r2SCAN+rVV10 run on ZnBeTe2 in Pmc21, (0 1 0) facet, film thickness 14.3 Å finished: EA = 3.16 eV
r2SCAN meta-GGA run on ZnLiKO2 in C2/m, (1 0 0) facet, film thickness 9.3 Å finished: EA = 0.89 eV
HSE06+D3(BJ) run on zirconium tungstate in P-3m1, 2D slab, 1 ML finished: EA = 5.13 eV
HISS run on CdRbGeAs2 in P-1, (0 0 1) facet, film thickness 12.2 Å finished: EA = 2.76 eV
r2SCAN meta-GGA run on In3As2Sb in Cmc21, (1 1 0) facet, film thickness 4.3 Å finished: EA = 3.40 eV
GGA-PBEsol run on Bi2Ge2O7 in C2/m, (1 1 0) facet, film thickness 11.3 Å finished: EA = 3.93 eV
r2SCAN meta-GGA run on SnSrF6 in Fm-3m, (0 0 1) facet, film thickness 8.7 Å finished: EA = 3.33 eV
r2SCAN meta-GGA run on AgZnPS4 in I-4, (100) surface, 5.7 Å film finished: EA = 3.49 eV
HSE06 hybrid DFT run on Cu2Ge3O8 in C2/m, (1 0 0) facet, film thickness 14.4 Å (remark: not the ground state) finished: EA = 4.62 eV
GGA-PBEsol run on CdCsAs in P4/nmm, (1 0 0) facet, film thickness 6.9 Å finished: EA = 2.75 eV
HSE06+D3 run on ZrPt2Se5Te in Cm, sheet, 1 layer (remark: doubtful) finished: EA = 4.26 eV
DFT-LDA run on AsSeCl in P63mc, 2D slab, number of layers: 3 (remark: doubtful) finished: EA = 6.73 eV
r2SCAN meta-GGA run on CrNa3O4, (100) thin film, roughly 10 angstroms thick, using the ordered phase's crystallographic axes, outermost oxygen atoms replaced by selenium finished: EA = 5.04 eV
r2SCAN meta-GGA run on CaSn2Te3, (001) film, about 13 Å thick ({110} on the underlying cubic axes), with S for the outermost Te finished: EA = 4.24 eV
HSE12s run on PVS4 in C2/m, 2D slab, number of layers: 2 (remark: doubtful) finished: EA = 5.35 eV
HSE06+D3(BJ) run on PtHfSe2Te2 in Cm, 2D slab, number of layers: 3 (remark: doubtful) finished: EA = 4.89 eV